First-principles data

crystal & space group & case & theory & E_vac − E_F [eV] \\
\hline
ordered Sc0.6Ga0.4N & - & (001) slab, ~8 Å thick ({110} of the parent cubic lattice), outermost N replaced by As & MVS & 4.4 \\
Al3 Nb2 Ru6 Ti1 (0 0 1) surface & Immm & 12.9 Å thick layer & HSE12s & 4.5 \\